Calculated properties

With r2SCAN+rVV10, we obtain for a metal-ferroelectric-metal stack of (001)-oriented P4mm BaTiO3 and Pt(001) electrodes at zero bias (13 cation planes thick, ending in BaO, fcc Pt strained to fit the film, abrupt single-domain model, at the interface that the polarization points toward) (remark: not checked against measurements) a d(outermost film cations–first electrode plane) of 3.13 angstrom, an electrode rumpling (first atomic layer) of 0.03 angstrom, an areal Bader charge density of the nearer half of the electrode of -1.81 e/nm², an average net charge on the film's outermost oxygen atoms from Bader analysis of -1.22 e and a maximum height of the film's O atoms above its outermost cation plane of -0.19 angstrom.

Calculations on an isolated neutral H–Cs atom pair (state: lowest found, energy reference: free atoms) with scalar-relativistic PBE0 (remark: not checked against measurements) yield a two-body interaction energy at 1.2 Å separation of 7.886 eV, a two-body interaction energy at 1.3 Å separation of 5.232 eV, a two-body interaction energy at 1.4 Å separation of 3.328 eV, a two-body interaction energy at 1.5 Å separation of 1.929 eV, a two-body interaction energy at 1.6 Å separation of 0.883 eV and a two-body interaction energy at 1.8 Å separation of -0.496 eV.

Calculations on a C atom (in C2H3O2; bonded to 2 O and C) of reacted acetic acid (split into C2H3O2 (on In) and H (on O)) on C-type (bixbyite) In2O3(111) without adsorbates (areal coverage of 0.56 per square nanometer) with PBEsol ΔSCF on r2SCAN+rVV10 geometries (remark: not checked against measurements; other products may be lower; less sure, as electrons probably drifted into a level that the hole pulls down) yield a BE(C 1s) − BE(C 1s, C bonded to 2 O and C in AcOH gas) of -1.45 eV.

Calculations on F2 on 2×1-reconstructed Si0.5Ge0.5(100) with both atoms of each dimer capped by one H (coverage 0.82 per nm², reacted: split into 2 × F (on Si), 1 F-F bond opened) with rev-vdW-DF2//r2SCAN+rVV10 (remark: not checked against measurements; one random arrangement of the alloy) yield an E_ads for reactive adsorption from the gas phase (negative if exothermic) of -7.73 eV.

With PBEsol on HSE06 geometries, we obtain for the point defect Ni_Si in c-Si (charge -2, spin 1, about C3v symmetry, nucleus: Si with 1 Ni at 2.26 Å and 3 Si at 2.33 to 2.34 Å, 2.26 Å from the atom with the most spin) a net unpaired spin inside the atomic Voronoi polyhedron of 0.059 electrons.

Calculations on Mg and Zr co-doped wurtzite AlN (16.7% and 16.7% of cation sites, respectively) ((0001) epitaxial film, -3% biaxial strain, alloy modeled by one Al32Mg8Zr8N48 SQS) with HSE06 on r2SCAN+rVV10 geometries (remark: this method missed its lab check) yield a calculated band gap Eg (counting any defect levels) of 3.17 eV.

With transition-state theory on rev-vdW-DF2//r2SCAN+rVV10 (no better than guessing on published processes), we obtain for the initial uptake of bis(cyclopentadienyl)ruthenium after the inhibitor acetic acid (100 Pa; a full layer wherever it stays) on bare Ru(0001) vs. methylated amorphous SiO2 standing in for SiOCH, σ(Si-CH3) = 2.8 nm⁻², σ(OH) = 1.4 nm⁻² (10 Pa precursor partial pressure) (remark: this method missed its lab check on sticking probabilities; first steps on ideal surfaces, not a film's selectivity; one patch of a glass that a learned potential made; the slab may have a lower form; this approach missed its lab check on selectivity; uptake on Ru(0001) may be too low) a decadic logarithm of the uptake rate ratio r(Ru(0001))/r(SiOCH) at 150 °C of -45.2, a decadic logarithm of the uptake rate ratio r(Ru(0001))/r(SiOCH) at 250 °C of -37.5 and a decadic logarithm of the uptake rate ratio r(Ru(0001))/r(SiOCH) at 350 °C of -32.0.

With DFT (r2SCAN), we obtain for layered hexagonal (held flat) Al0.75Sc0.25N with Y on 16.7% of the cation sites (clamped to the wurtzite phase's (0001) plane at -3% biaxial strain, one quasi-random Al28Sc12Y8N48 cell) (remark: not checked against measurements) a unit-cell edge length a of 3.253 angstrom and a cell length c of 4.853 angstrom.

Calculations on tetraisopropoxohafnium adsorbed on a full inhibitor layer of acetic acid (bound by AcOH + NH2* → C2H3O2* + NH3; 4.3 per nm²), less one molecule per cell, on a-Si3N4 with 4.3 NH2/nm² and 4.3 NH/nm² (at a gas pressure of 10 Pa, in a 1.16 nm² simulation cell) with transition-state theory on r2SCAN+rVV10 (remark: not checked against measurements; crowded by its periodic images; one patch of a glass that a learned potential made; the slab has a lower form; with estimated vibrations) yield a log₁₀ of the equilibrium fractional surface coverage of the undissociated molecule at 250 °C, reactions excluded of -6.0.

Calculations on Sc,Ta-codoped polar orthorhombic HfO2 (Pca2₁) with 12.5% Sc and 12.5% Ta on the cation sites (σ = 0, Hf24Sc4Ta4O64 SQS (one configuration), homogeneous P reversal through Pbcm, O anions traversing the metal planes) with DFT (LDA) (remark: the same calculation in r2SCAN+rVV10 missed its lab check; real films switch at far lower fields) yield an Ec,int from the path's maximum slope, forward direction of 19.5 MV/cm and an intrinsic Ec from the steepest slope of the path (backward) of 18.4 MV/cm.

With RPBE//rev-vdW-DF2, we obtain for OCHCHCO adsorbed on Co(0001) (remark: the same calculation in rev-vdW-DF2 missed its lab check) an energy of adsorption (negative = exothermic) of -0.44 eV and a formation energy relative to H2O(g), CH4(g) and H2(g) of 5.79 eV.

Calculations on a substrate-free layer, 1.19 nm thick, parallel to the (111) plane of Au (space group Fm-3m, #225) (5-atomic-layer film with current flowing along [1-21] at 300 K) with PBEsol + non-self-consistent spin-orbit coupling on rescaled r2SCAN geometries (remark: not checked against measurements) yield a ballistic conductance normalised to width of 13.3 G₀/nm, a ballistic conductance per unit cross-sectional area of 0.873 ×10¹⁵ S/m², a ballistic G/A as a fraction of the bulk value of 0.989 and a σ/σ_bulk in the constant relaxation time approximation with τ = τ_bulk of 0.968.